Sr4Pb3 (I-43d) by PET-OMat-S (machine-learned potential) => bulk modulus B0 25 GPa
GeSn3O8 (P3) by GGA-PBEsol => formation energy per atom -1.40 eV/atom